Simulation summary

Q: What does r²SCAN+rVV10 give for C$_{6}$H$_{6}$CuN$_{5}$ (Pmmn)?
A: The highest phonon frequency is 3107 cm-1, the mean phonon frequency is 952 cm-1, the Debye temperature of the mean phonon frequency is 1826 K, the widest phonon gap is 804 cm-1, the zero point energy is 177.0 meV/atom and the isochoric specific heat at 298 K is 1.10 J/(g K).

Task: estimate the r²SCAN+rVV10 result for Ba$_{5}$SeTe$_{4}$ (Immm) (at 600 K).
Answer: lattice thermal conductivity (a) 2.2 W/(m K), lattice thermal conductivity (b) 2.3 W/(m K) and lattice thermal conductivity (c) 1.8 W/(m K)

Q: What does r²SCAN+SOC give for BaLa$_{2}$S$_{5}$Zn (I4/mcm)?
A: The undoped Seebeck coefficient (a, 900 K) is -411 μV/K and the undoped Seebeck coefficient (c, 900 K) is 348 μV/K.

Task: estimate the r2SCAN result for CdCe$_{2}$O$_{2}$Se$_{2}$ (P4$_{2}$/nmc) (at 300 K).
Answer: lattice thermal conductivity (a) 5.4 W/(m K), lattice thermal conductivity (b) 5.4 W/(m K) and lattice thermal conductivity (c) 1.8 W/(m K)